Simulation summary

crystal	system	method	mean adsorption energy per adsorbate (negative if bound) (1.0 per nm²) [eV]	mean adsorption energy per adsorbate (negative if bound) (2.0 per nm²) [eV]	mean adsorption energy per adsorbate (negative if bound) (2.9 per nm²) [eV]	mean adsorption energy per adsorbate (negative if bound) (3.9 per nm²) [eV]	mean adsorption energy per adsorbate (negative if bound) (4.9 per nm²) [eV]	mean adsorption energy per adsorbate (negative if bound) (5.9 per nm²) [eV]
NH₃(ads) on Ru(0001)	in-plane cell area 1.02 nm²	rev-vdW-DF2	-1.19	-1.11	-1.05	-1.00	-0.87	-0.79